Simulation summary

HSE06 ΔSCF predicts that an added P atom (bonded to 3 O at 1.60 to 1.64 Å; 5.1 Å into the amorphous GeO2 from the interface) at a Ge dangling bond (backed by three O) with P in place of the Ge (charge 0; 5.1 Å into the amorphous GeO2 from the interface) in a stack of nitrided GeO2 film on the Ge(001) substrate (remark: atoms' shifts narrowly missed their lab check; one small model of the interface) has a Ge-VBM-referenced P 2p3/2 binding energy Eb with single-line calibration to experiment of 132.02 eV. r²SCAN ΔSCF on r²SCAN+rVV10 geometries gives a P atom (bonded to 3 H, and to Zr of the surface) of intact adsorbed PH3 on hydroxylated monoclinic ZrO2(-111), with 4.5 bridging OH per nm² (coverage 0.75 per nm²) (remark: its lab check passed, but had no case like this) a binding energy Eb of the phosphorus 2p3/2 level with respect to the vacuum level of the surface without adsorbates (calibrated to one measured line) of 136.18 eV. PBEsol ΔSCF on r²SCAN+rVV10 geometries predicts that a P atom (bonded to 3 H, and to Ga of the surface) of intact adsorbed PH3 on clean GaN(10-10) surface (1.01 nm⁻² coverage) (remark: its lab check passed, but had no case like this) has a binding energy Eb of the phosphorus 2p3/2 level with respect to the vacuum level of the surface without adsorbates (calibrated to one measured line) of 136.73 eV.